* F–P bond scission of PF* to F* + P* over the Co/Si termination of CoSi(100): optB88-vdW//rev-vdW-DF2 (remark: not checked against measurements) Δ$_{r}$E for separately adsorbed species -1.00 eV
* BCl$_{3}$* dissociation to BCl$_{2}$* + Cl* on B/Mo(321) with 23.4 B atoms/nm², A = 1.11 nm²: r2SCAN+rVV10//rev-vdW-DF2 (remark: not checked against measurements; the surface itself rearranges; the layer rearranges into a lower form than its reference; an adsorbed state may be short-lived; the layer has a lower arrangement that the search missed) Δ$_{r}$E for separately adsorbed species -0.24 eV